Simulation summary

[GGA-PBEsol] Hg1 S3 Se2 Zn4 [Imm2, orthorhombic]: S-wave velocity of the polycrystalline material = 2.218 km/s, elastic-constant Debye temperature TD = 265.6 K
[BEEF-vdW] Au2 Li1 P2 Yb1 [P-3m1, trigonal] (remark: doubtful: differences from other cells or methods may come from unequal k-meshes, smearings or other settings): enthalpy of formation = -0.6 eV per atom
[HSE06 hybrid DFT] Ag1 O2 Tl1 [R-3m, rhombohedral] (remark: doubtful): calculated minimum direct energy gap = 0.736 eV
[HSE06 hybrid DFT] Ba1 Cu1 H1 O1 [P4/nmm, tetragonal] (remark: doubtful: it includes the strain energy of another functional's geometry): enthalpy of formation = -1.2 eV per atom
[MACE-MPA-0 (machine-learned potential)] Hf1 O6 Sc2 Sr1 [P4/mmm, tetragonal]: frequency of the lowest Γ-point optical mode (negative values denote imaginary frequencies) = -259.2 cm⁻¹
[r2SCAN meta-GGA] La1 O3 Sc1 [Imma, orthorhombic]: elastic-constant Debye temperature TD = 527.7 K
[GGA-PBEsol] Ge1 Ta2 W3 [Cmmm, orthorhombic]: enthalpy of formation = 0.0 eV per atom
[GFN1-xTB (tight binding)] Cd1 Pb4 Te5 [Immm, orthorhombic]: isotropic shear modulus μ (Hill approximation) = 31.58 GPa, isotropic Young's modulus in the Voigt–Reuss–Hill (VRH) scheme = 83.21 GPa, Poisson's ratio (Voigt–Reuss–Hill average) = 0.318, longitudinal sound velocity vl (polycrystalline) = 3.679 km/s, S-wave velocity of the polycrystalline material = 1.902 km/s, elastic-constant Debye temperature TD = 203.9 K